reaction 2 Al(CH3)3(g) + 1/2 [NiCl2]2(g) → Ni(s) + 2 Al(CH3)2Cl(g) + 2 CH3(g)
functional: optB88-vdW//rev-vdW-DF2
remark: this method missed its lab check, putting depositions too far uphill
electronic contribution to the reaction energy: 0.29 eV
ΔrG at 200 °C, pi = 1 bar for every gas: -0.74 eV
ΔrG at 300 °C, pi = 1 bar for every gas: -0.92 eV
ΔrG at 400 °C, pi = 1 bar for every gas: -1.09 eV